First-principles data

Cu_Al at the Σ5 (310)[001] STGB in L1₂ Al$_3$Sc, 1 solute atom per 1.06 nm² | r2SCAN (remark: not checked against measurements) | segregation energy from a substitutional site in bulk Al3Sc (negative if bound) (most stable site) -0.71 eV